Computed values

We ran PBEsol (partly with r²SCAN force constants) + T-matrix and Boltzmann transport on Rh_C in 3C-silicon carbide (F-43m) (q = +1, n_def = 1 × 10²⁰ cm⁻³, no scattering by free carriers) (remark: the same calculation in r2SCAN missed its lab check on dopants that give free carriers; the defect's scattering is probably a little low; may not be converged in the phonon mesh; from a small supercell, whose images affect the defect strongly) and found that its phonon thermal conductivity at 200 K is 240 W/(m K), its phonon thermal conductivity at 400 K is 158 W/(m K) and its phonon thermal conductivity at 600 K is 117 W/(m K).